Calculated properties

EuHfF<sub>7</sub> [P2<sub>1</sub>] was studied in DFT (r2SCAN), where its electron mass (along b) equals 24 m_e.